Hf4AlC2Se (P-6m2), +1.5% biaxial strain in the (0001) plane by optB88-vdW → density of states within about 0.2 eV of the Fermi energy 0.203 states/eV per atom
Ta-V-Co compound TaVCo (P4/nbm) by MACE-MPA-0 (machine-learned potential) → bulk modulus B<sub>0</sub> 195 GPa